## PtAuAgZn [P4mm]
HSE03+SOC results
calculated band gap: 0.00 eV